Compound, System, Theory, Remark, Result
amorphous In-Ga-Zn oxide (In:Ga:Zn = 3:2:1), "O atom (of a hydroxyl; neighbours Ga at 1.87 Å (which has 4 O), In at 2.07 Å (6 O); H at 1.019 Å; 1.02 Å from the defect) at interstitial H (charge +1; as a hydroxyl; nearest metals Ga at 2.4 Å, In at 2.6 Å, In at 2.9 Å, In at 2.9 Å and In at 3.1 Å), 1 eV broadening, energy scale calibrated to ZnO's measured peak", r²SCAN with a full core hole, such values missed their lab check; a learned potential made the glass; includes a lasting rearrangement of the glass, O K-edge absorption threshold (taken at a cross-section of 0.25 Mb) 533.31 eV; center of mass of the O K-edge XAS spectrum between 528 and 548 eV 539.73 eV; O K-edge NEXAFS peak position (1st of 2) 535.9 eV; O K-edge XAS peak position (peak 2 of 2) 539.4 eV
a-GaZnO (Ga:Zn = 5:1), "O atom (neighbours Ga at 1.85 Å (which has 5 O), Ga at 1.86 Å (5 O), Zn at 1.99 Å (4 O)), melt-quench model no. 1, without defects, 1 eV smearing, energy calibration from the experimental ZnO peak position", r²SCAN with a full core hole, such values missed their lab check; a learned potential made the glass, O K-edge absorption threshold (taken at a cross-section of 0.25 Mb) 532.47 eV; center of mass of the O K-edge XAS spectrum between 528 and 548 eV 538.98 eV; O K-edge NEXAFS peak position (1st of 3) 534.9 eV; O K-edge XAS peak position (peak 2 of 3) 539.2 eV; O K-edge absorption peak energy (3rd of 3 peaks) 543.7 eV
In2O3 with an amorphous structure, "O atom (neighbours In at 2.11 Å (which has 5 O), In at 2.15 Å (5 O), In at 2.19 Å (6 O)), melt-quench model no. 7, without defects, 1 eV smearing, energy calibration from the experimental ZnO peak position", r²SCAN with half a core hole, such values missed their lab check; a learned potential made the glass, O K-edge absorption threshold (taken at a cross-section of 0.25 Mb) 530.82 eV; center of mass of the O K-edge XAS spectrum between 528 and 548 eV 538.38 eV; O K-edge NEXAFS peak position (1st of 3) 532.9 eV; O K-edge XAS peak position (peak 2 of 3) 537.1 eV; O K-edge absorption peak energy (3rd of 3 peaks) 540.1 eV
low-density amorphous InGaZnO4 (4.75 g/cm³), "O atom (neighbours Zn at 2.01 Å (which has 4 O), Ga at 2.02 Å (3 O), In at 2.21 Å (5 O), In at 2.21 Å (4 O); 2.51 Å from the defect) at an O vacancy (charge 0; the missing O was bonded to 2 In and 1 Ga; nearest metals Ga at 1.4 Å, In at 1.7 Å, In at 2.3 Å, Ga at 3.3 Å and Zn at 3.8 Å), broadening of 1 eV, energy axis shifted so the ZnO peak matches experiment", LAK with a full core hole on r²SCAN geometries, such values missed their lab check; a learned potential made the glass, O K-edge absorption threshold (taken at a cross-section of 0.25 Mb) 531.08 eV; center of mass of the O K-edge XAS spectrum between 528 and 548 eV 538.18 eV; O K-edge NEXAFS peak position (1st of 4) 534.6 eV; O K-edge XAS peak position (peak 2 of 4) 536.7 eV; O K-edge absorption peak energy (3rd of 4 peaks) 541.9 eV; 4th peak energy in O K-XANES (of 4 peaks) 543.8 eV
amorphous In-Ga-Zn oxide (In:Ga:Zn = 2:1:1), "O atom (neighbours Ga at 1.89 Å (which has 3 O), Zn at 1.98 Å (4 O), In at 2.09 Å (5 O); 2.6 Å from the defect) at an O vacancy (charge 0; the missing O was bonded to 2 In and 1 Ga; nearest metals Ga at 1.6 Å, In at 1.7 Å, In at 2.2 Å, Zn at 3.8 Å and In at 3.9 Å), 1 eV broadening, energy scale calibrated to ZnO's measured peak", r²SCAN with half a core hole, such values missed their lab check; a learned potential made the glass, O K-edge absorption threshold (taken at a cross-section of 0.25 Mb) 530.68 eV; center of mass of the O K-edge XAS spectrum between 528 and 548 eV 538.49 eV; O K-edge NEXAFS peak position (1st of 4) 533.3 eV; O K-edge XAS peak position (peak 2 of 4) 535.5 eV; O K-edge absorption peak energy (3rd of 4 peaks) 537.7 eV; 4th peak energy in O K-XANES (of 4 peaks) 540.9 eV
amorphous indium gallium zinc oxide with an atomic ratio of In:Ga:Zn = 5:1:6, O atom (of those within 4 Å) whose 1s level changes most at an O vacancy (charge 0), r²SCAN with half a core hole, such values missed their lab check; a learned potential made the glass; some sites may ionize in a larger cell; some sites include a lasting rearrangement of the glass, "⟨E_onset⟩ of the O K edge (mean of 26 sites, σ_abs = 0.25 Mb, broadening 1 eV, aligned to exp. ZnO peak) 531.44 eV; minimum O K-edge absorption onset over 26 sites (cross-section threshold 0.25 Mb, 1 eV broadening, calibrated to the measured ZnO peak) 530.58 eV; maximum O K-edge absorption onset over 26 sites (cross-section threshold 0.25 Mb, 1 eV broadening, calibrated to the measured ZnO peak) 532.40 eV; 1σ spread in the O K-edge onset energy across 26 sites 0.55 eV; ⟨E_onset⟩ of O K-edge XAS over the 3 sites bound to 1 Ga and 3 Zn (σ = 0.25 Mb, 1 eV smearing, energy scale set by the measured ZnO peak) 532.18 eV; ⟨E_onset⟩ of the O K edge (mean of 3 sites coordinated to 2 In + 1 Ga + 1 Zn, σ_abs = 0.25 Mb, broadening 1 eV, aligned to exp. ZnO peak) 531.36 eV"
a-InZnO (In:Zn = 1:5), "O atom (neighbours Zn at 1.97 Å (which has 4 O), In at 2.07 Å (5 O), Zn at 2.08 Å (5 O)), melt-quench model no. 6, without defects, 1 eV smearing, energy calibration from the experimental ZnO peak position", r²SCAN with half a core hole, such values missed their lab check; a learned potential made the glass, O K-edge absorption threshold (taken at a cross-section of 0.25 Mb) 530.92 eV; center of mass of the O K-edge XAS spectrum between 528 and 548 eV 538.16 eV; O K-edge NEXAFS peak position (1st of 5) 533.5 eV; O K-edge XAS peak position (peak 2 of 5) 535.5 eV; O K-edge absorption peak energy (3rd of 5 peaks) 537.8 eV; 4th peak energy in O K-XANES (of 5 peaks) 539.3 eV
amorphous indium gallium zinc oxide with an atomic ratio of In:Ga:Zn = 2:3:1, "O atom (neighbours Ga at 1.87 Å (which has 6 O), In at 2.08 Å (6 O), In at 2.12 Å (5 O); 3.84 Å from the defect) at an O vacancy (charge +2; the missing O was bonded to 2 In and 2 Zn; nearest metals In at 1.8 Å, Zn at 2.0 Å, Zn at 2.3 Å, In at 3.0 Å and Ga at 3.3 Å), broadening of 1 eV, energy axis shifted so the ZnO peak matches experiment", LAK with a full core hole on r²SCAN geometries, such values missed their lab check; a learned potential made the glass, O K-edge absorption threshold (taken at a cross-section of 0.25 Mb) 531.67 eV; center of mass of the O K-edge XAS spectrum between 528 and 548 eV 538.69 eV; O K-edge NEXAFS peak position (1st of 3) 533.1 eV; O K-edge XAS peak position (peak 2 of 3) 539.4 eV; O K-edge absorption peak energy (3rd of 3 peaks) 546.2 eV